Computed values

BaLa5Ir3 (space group Pnma) | r²SCAN | density 7.42 g/cm³ | energy above competing phases 9 meV/atom | cohesive energy 5.42 eV/atom | states at Fermi level 0.64 per eV per atom
Zn2PdCo (space group I4/mmm, #139), double counting: fixed, bands: r2scan, kelvin: 600 | r2SCAN+DMFT at 600 K with a fixed double counting, paramagnetic | paramagnet's gap by DMFT 0.0 eV | paramagnet's largest lasting local moment along one axis by DMFT 0.60 μB | largest instantaneous local moment along one axis by DMFT 1.36 μB
AlMgON (space group Pca21, #29) | r²SCAN | bulk modulus 161 GPa
ScMnB4 (space group Pbam), double counting: fixed, bands: r2scan, kelvin: 600 | r2SCAN+DMFT at 600 K with a fixed double counting, paramagnetic | paramagnet's gap by DMFT 0.0 eV | lasting local moment by DMFT 0.54 μB | largest instantaneous local moment along one axis by DMFT 1.88 μB
Nb3Hf5 (space group Immm, #71) | a learned potential, harmonic, on a structure that the potential relaxed and DFT didn't | lowest optical phonon at Γ (negative if imaginary) by a learned potential 49 cm⁻¹ | highest phonon at Γ without the LO shift by a learned potential 197 cm⁻¹ | lowest phonon among the waves that double the cell (negative if imaginary) by a learned potential 29 cm⁻¹ | most imaginary phonon (negative, or 0 if there is none) by a learned potential 0 cm⁻¹ | top of the phonon spectrum by a learned potential 197 cm⁻¹ | mean phonon frequency by a learned potential 111 cm⁻¹
RaSiF6 (space group F-43m), (331) surface | r²SCAN | surface energy 0.3 J/m²
NaBaAlWO6 (space group P63mc), (11-20) surface | r²SCAN (remark: perhaps lowered by a distortion) | surface energy 0.8 J/m²
Ni3NbSe5 (space group C2/m, #12) | r2SCAN+rVV10 | net moment 0.0 μB per atom
ZrB3 (space group P6/mmm, #191) | r²SCAN | density 5.12 g/cm³ | energy above competing phases 262 meV/atom | cohesive energy 6.60 eV/atom | states at Fermi level 0.17 per eV per atom
Cu2Cd3O5 (space group Immm) | spin-polarised G0W0 from HSE06 (with r2SCAN+U's spin-orbit coupling added) | splitting of the conduction edge between the spins by G0W0 from HSE06 with spin-orbit coupling 0.00 eV | band gap by G0W0 from HSE06 with spin-orbit coupling 1.84 eV | margin from the conduction edge up to the lowest empty d level by G0W0 from HSE06 with spin-orbit coupling 1.79 eV
CuNiV2 (space group P42/mmc, #131) | r²SCAN | energy of formation -0.1 eV per atom
Pt3Co2 (space group P4132, #213) | r²SCAN | shear modulus 69 GPa | Young's modulus 188 GPa
BaI2O6 (space group P-3, #147) | r²SCAN | bulk modulus 26 GPa
ScYTe3 (space group C2/c, #15) | r2SCAN+rVV10 | energy of formation -1.6 eV per atom
InSbSiSe5 (space group P21/c, #14) | r2SCAN+rVV10 | energy of formation -0.5 eV per atom
WSeF2 (space group C2/c, #15) | r2SCAN+U+rVV10 | net moment 0.0 μB per atom